First-principles data

Compound & System & Functional & Remark & Result \\
\hline
the aqueous cleavage of the B-N bond of B(OH)2-NHSiH3 (a cluster model of SiBN) by HF & 3 further explicit waters, etchant at 1 mol/L, associative path & PBE0-D3(BJ)/SMD//B3LYP-D4 & this method missed its lab check; the change with temperature is unreliable & log10 of the reaction rate per bond in 1/s from the Eyring equation at 80 °C with 1 M etchant 0.6 \\
Al/Rh-terminated RhAl(110) with adsorbed PH & - & rev-vdW-DF2 & this method missed its lab check & energy of formation from PH$_3$(g) and H$_2$(g) -1.18 eV \\
bare Si(100), with buckled dimers (p(2×2)) & Ge2H6 adsorbed, 1.18 nm² cell, gas at 10 Pa & transition-state theory on HSE06-D3(BJ)//r2SCAN+rVV10 & not checked against measurements & log10 of the equilibrium site occupancy (fraction of sites) by the intact molecule at 250 °C, neglecting reactions -3.8 \\
neutral loss of NH$_2$ on electron ionization of gaseous BH(NH$_2$)$_2$ (products: BH(NH$_2$)⁺ + NH$_2$ + 2 e⁻) & - & PBE0-D3(BJ)//ωB97X-D3(BJ) & not checked against measurements & thermodynamic threshold energy at 0 K 12.43 eV \\